1. MgFeGe [#129]: r2SCAN+rVV10 calculated density 5.35 g/cm3, energy above the convex hull of competing phases 45 meV/atom, cohesive energy (E_coh) 3.78 eV/atom, density of states at the Fermi level 0.41 per eV per atom
2. La2TeBr2 [R-3m]: r2SCAN+rVV10 theoretical VBM–CBM gap 0.0 eV
3. Au₃Al [#59]: r2SCAN, from the Fermi surface ⟨ħω_p⟩ 7.53 eV
4. Gd₃CuO₆ [#2], element: Cu: PBEsol+U+V (U and V by linear response) maximum local magnetic moment (PBEsol+U+V) 6.78 μ_B
5. Hf₂O [#58]: the bands' velocities (r2SCAN, with PBEsol's spin-orbit correction) plasma energy ħω_p (r2SCAN) 2.97 eV
6. CsTl4Sb2 [Cmmm]: r2SCAN+rVV10 calculated density 8.13 g/cm3, energy above the convex hull of competing phases 29 meV/atom, cohesive energy (E_coh) 2.43 eV/atom, density of states at the Fermi level 0.31 per eV per atom
7. Zn₂GaO₂N (1 0 0) [#36]: r2SCAN meta-GGA ionization potential (IP) 5.7 eV
8. sillenite Bi₂₅FeO₄₀ [#195]: r2SCAN+U cell volume per atom 16 A^3/atom
9. Ni₃InGe₂ [#191]: r2SCAN meta-GGA net spin moment 0.0 μ_B/atom
10. kesterite Cu₂ZnSiTe₄, temperature: 300: Boltzmann equation in r2SCAN+rVV10 average lattice thermal conductivity at 300 K (r2SCAN+rVV10) 8.69 W/mK, lowest principal lattice thermal conductivity at 300 K from the phonon Boltzmann equation with r2SCAN force constants 8.44 W/mK, ratio of largest to smallest principal lattice thermal conductivity at 300 K from the phonon Boltzmann equation at the r²SCAN level 1.04, average phonon linewidth-to-frequency ratio at 300 K from the Boltzmann transport equation with r2SCAN 1.08 %, wave-like tunneling fraction of the lattice thermal conductivity at 300 K from the Boltzmann transport equation with r2SCAN 0.94 %
11. ZnAl₁₀O₁₆ [#160]: an independent-particle absorption spectrum (r2SCAN, shifted to HSE06's gap) theoretical energy of the absorption threshold above the fundamental gap 0.19 eV, birefringence Δn at 589 nm 0.010, refractive index n (λ = 589 nm) 1.71
12. AgAlSeS [#24]: r2SCAN+rVV10 theoretical VBM–CBM gap 2.1 eV